Calculated properties

| formula | space group | method | formation energy [eV/atom] | observed |
|---|---|---|---|---|
| KLaS₄ | P4/nbm | r²SCAN+rVV10 | -1.5 | - |
| BaNaP₄Rh₄ | Cmmm | DFT-r2SCAN | -0.9 | - |
| S₄Sb₂Sr | P2₁/c | r²SCAN+rVV10 | -1.0 | - |
| Cl₂H₂MgNiO₂ | P3m1 | r²SCAN+U+rVV10 | -1.6 | - |
| InTe | R3m | r²SCAN+rVV10 | -0.4 | InTe (I4/mcm): formation enthalpy -17.2 kcal/mol (298 K) |
| Au₂CaGa₂ | P4/nmm | DFT-r2SCAN | -0.6 | - |
| Fe₂O₇SrTb₂ | P4₂/mnm | r²SCAN+U | -2.9 | - |
| K₃NiNp₂O₉ | P3̄m1 | r²SCAN+U | -2.5 | - |
| InMnRh₂ | Fm3̄m | DFT-r2SCAN | -0.5 | - |
| ErK₃O₆Tb₂ | C2/m | DFT-r2SCAN | -3.0 | - |
| CeRb₄S₈Tb₃ | R3̄m | r²SCAN+rVV10 | -2.2 | - |
| YbCmS3 | Cmcm | DFT-r2SCAN | -2.2 | - |